First-principles data

Si2CO6 (space group C2, no. 5), -1.5% (001) biaxial strain, out-of-plane dimension fixed by LDA => mh* (harmonic average over directions) 2.916 m_e, E_strain 3.312 meV/atom, average in-plane stress (tensile positive) -3.085 GPa